First-principles data

Calculations on tetragonal Ac2SeSBr2 (space group #115) ((001) plane strained biaxially by +1.5%, remaining dimensions unchanged) with r2SCAN+D3(BJ) (remark: without LO-TO splitting) yield a top optical phonon of 211 cm⁻¹.
Calculations on BaBi2S2O4 (space group C2) with SevenNet-0 (machine-learned potential) yield a shear modulus (Hill average) of 19.88 GPa, a Young's modulus (Hill average) of 52.53 GPa, a highest zone-centre vibration of the computed cell of 509.6 cm⁻¹, a Poisson's ratio (Hill average) of 0.322, a longitudinal speed of sound in a polycrystal of 3.585 km/s and a transverse speed of sound in a polycrystal of 1.839 km/s.
Calculations on tetragonal Ba2Sb (space group #139) (uniaxial strain ε = -0.5% along [110]) with optB88-vdW (remark: doubtful) yield a density of states within about 0.2 eV of the Fermi level of 0.614 states/eV per atom.
Calculations on rhombohedral TaNb2WO6 (space group #146) with DFT-PBEsol yield a density of states within about 0.4 eV of the Fermi level of 0.579 states/eV per atom and a highest zone-centre vibration of the computed cell of 604.8 cm⁻¹.
Calculations on trigonal Cd2ZnS2Te (space group #156) with DFT-HSE06 yield a calculated smallest direct gap of 0.541 eV, a hole mass (harmonic mean over directions) of 0.283 m_e, a shear modulus (Hill average) of 19.39 GPa, a Young's modulus (Hill average) of 51.80 GPa, an elastic constant C11 of 78.87 GPa and an elastic constant C12 of 36.72 GPa.
Calculations on orthorhombic YIrAl2 (space group #63) with DFT-HSE06 (remark: without LO-TO splitting) yield a top optical phonon of 358 cm⁻¹.
Calculations on SrYAl4 (space group F-43m) with vdW-DF2 yield a density of states within about 0.4 eV of the Fermi level of 0.554 states/eV per atom.
With DFT-PBEsol, we obtain for cubic Mg2SiO4 (space group #227) ((110) plane strained biaxially by +3%, remaining dimensions unchanged) a lowest optical phonon at the zone centre (negative if imaginary) of 168.6 cm⁻¹, a mean electronic relative permittivity of 3.160 and a long-wavelength refractive index (mean over directions) of 1.778. As measured, unstrained Mg2SiO4 (forsterite, Pnma) has a refractive index of 1.66 (at 589 nm).
Calculations on cubic BaPt4Al (space group #216) with DFT-PBEsol yield an energy of formation of -0.46 eV per atom.
Calculations on hexagonal Sr2NiCuSb2 (space group #187) ((0001) in-plane biaxial strain of -2.4%) with DFT-PBEsol (remark: without LO-TO splitting) yield a top optical phonon of 248 cm⁻¹.
With DFT-PBEsol, we obtain for hexagonal NaBeSb (space group #194) an energy of formation of -0.17 eV per atom.
With optPBE-vdW, we obtain for tetragonal CsRbBr2F2 (space group #107) a bulk modulus of 20 GPa.